Computed values

formula  symmetry  system  functional  remark  classical capture barrier from the configuration-coordinate curves (hole capture at charge +2) [eV]  Marcus capture barrier (hole capture at charge +2) [eV]
monoclinic HfO2  P21/c  Se on O's site, on the O site with 3 Hf neighbours at a mean 2.08 Å, net spin 1 μB at charge +3 and 0 μB at charge +2  HSE06  it has rearranged away from the named sites; one charge is never the lowest (negative U); the host also self-traps holes; such barriers missed their lab check, and real ones can be far lower  0.01  0.01